Computed values

At the r2SCAN meta-GGA level, rhombohedral Zr2Pt2GeSi (R3m) (remark: without LO-TO splitting) shows a highest phonon wavenumber at q = 0 (without LO–TO splitting) of 288 cm^-1.

According to AM05, cubic lanthanum yttrium oxide (La3YO) (Pm-3m) (remark: without LO-TO splitting) has a highest phonon wavenumber at q = 0 (without LO–TO splitting) of 284 cm^-1.